## CuAl2 (I4/mcm), interstitial C next to a vacancy of Cu
DFT (PBEsol) results
remark: not checked against measurements
formation energy relative to that of C's most stable site (extreme Cu-rich limit, where a native defect costs no energy): 0.97 eV
formation energy relative to that of C's most stable site (extreme Al-rich limit, where a native defect costs no energy): 0.08 eV
formation energy relative to that of C's most stable site (chemical potentials midway between their two extremes): 0.52 eV